Computed values

Compound & Symmetry & System & Theory & Remark & Theoretical bandgap energy [eV] \\
\hline
(1 1 0)-oriented HfZrBi surface & I4mm & t$_{film}$ = 7.9 Å & HSE06 & - & 0.00 \\
(0 0 1)-oriented Ta$_3$Au$_2$ surface & I4/mmm & t$_{film}$ = 7.6 Å & HSE06 & - & 0.00 \\
(1 1 0)-oriented MoCu surface & P4/mmm & t$_{film}$ = 5.4 Å & r²SCAN & - & 0.00 \\
(1 0 0)-oriented Pd$_2$Au$_2$Ag$_3$ surface & C2/m & t$_{film}$ = 8.8 Å & HISS & - & 0.00 \\
(0 1 0)-oriented CsZnAs surface & C2/m & t$_{film}$ = 6.3 Å & HSE06 & - & 1.36 \\
Cs3K2AuAs2 & - & (11-20) film, about 9 Å thick (on the ordered crystal's own axes) & LDA & doubtful: the gap is so narrow that the bands may be crossed or inverted & 0.04 \\
(0 1 0)-oriented CaNbBi$_2$O$_8$ surface & Cmmm & t$_{film}$ = 7.1 Å & HSE12 & - & 0.00 \\
Zr3TiSe8 & R-3m & sheet, 1 layer & r2SCAN+D3(BJ) & - & 0.43 \\
Mg6AuZn & I4/mmm & (100) surface, 9.1 Å film & vdW-DF-C09 & - & 0.00 \\
NbW$_5$Mo$_4$ & P4/mmm & - & TASK & - & 0.00 \\
Ge$_2$SbTe$_2$Se & Pm & - & HISS+SOC & - & 0.00 \\
(11$\bar{2}$0)-oriented NiBiTe surface & P3m1 & t$_{film}$ = 8.0 Å & r²SCAN & - & 0.00 \\
(11$\bar{2}$0)-oriented RuTlF$_6$ surface & R$\bar{3}$m & t$_{film}$ = 7.7 Å & HSE06 & - & 3.33 \\
(1 0 0)-oriented BaGa$_4$ surface & I4/mmm & t$_{film}$ = 6.8 Å & HSE06 & - & 0.00 \\
Cu2CdSiS2Te2 & Fmm2 & - & HSE06 & - & 1.22 \\
(1 0 1)-oriented RhCo$_4$Al$_5$ surface & P4/mmm & t$_{film}$ = 11.2 Å & HSE06 & - & 0.00 \\